First-principles data

When KCuC2 (potassium copper carbide) (P4/mmm) is calculated with r²SCAN, the electron band mass is 0.53 m₀.